ScPdNi₂ [P4/mmm]; AM05; DOS near E_F (about ±0.4 eV): 0.953 states/eV per atom; degree of spin polarisation around E_F: -21.95 %; highest spin magnetic moment among all atomic sites: 0.223 Bohr magnetons
TaPt₅ [C2/m]; SevenNet-0 (machine-learned potential); atomic volume: 16 Å³ per atom
RbVN₂ [Fd3̄m]; PET-MAD-S 1.6 (machine-learned potential); K_0: 114 GPa
BaCoGa₆ [P4/mmm], Zn_Ga center (next to 5 Ga), dopant: Zn, 8.33%; SOGGA; DOS near E_F (about ±0.4 eV): 0.537 states/eV per atom